With r²SCAN, we obtain for the (001) surface of AlCu [Pmmn] (15.5 Å film) an electron work function of 4.26 eV. Calculations on a (11-20)-oriented slab of molybdenum mononitride (about 9 Å thick, with Ti for the outermost Mo) with GGA-PBEsol yield an electron work function of 3.77 eV. Calculations on the (110) surface of B2 AlPd [Pm-3m] (4.3 Å film) with GGA-PBE yield an electron work function of 4.76 eV. Calculations on the (10-10) surface plane of fully lithiated graphite (LiC6) (14.9 Å film) with GGA-PBEsol yield an electron work function of 5.55 eV. Calculations on the (100) surface plane of orthorhombic Ni3Sn [Pmmn, #59] (4.2 Å film) with GGA-PBEsol yield an electron work function of 4.75 eV. With HSE, we obtain for a (110)-oriented slab of MnZnS2 (about 7 Å thick ({100} on the underlying cubic axes)) (remark: doubtful: this k-mesh is coarse for a metal) an electron work function of 3.95 eV. Calculations on the (100) surface of tetragonal Fe2As [P4/nmm] (3.7 Å film) with GGA-PBE yield an electron work function of 4.46 eV. Calculations on the (100) surface plane of tetragonal TaMoN [P4/nmm, #129] (4.6 Å film) with GGA-PBE yield an electron work function of 4.10 eV. With r2SCAN+SOC, we obtain for the (111) surface plane of cubic ThTl3 [Pm-3m, #221] (11.0 Å film) an electron work function of 3.75 eV. Calculations on the (11-20) surface plane of rhombohedral PtAuIn4 [R-3m, #166] (7.0 Å film) with GGA-PBE yield an electron work function of 4.22 eV. With vdW-DF2, we obtain for the (11-20) surface plane of hexagonal HfAuGa [P-6m2, #187] (8.9 Å film) an electron work function of 4.46 eV. Calculations on the (001) surface plane of δ-hafnium nitride (15.9 Å film) with optB88-vdW yield an electron work function of 2.28 eV. Experimentally, HfN (Fm-3m) has a work function of 3.7 eV.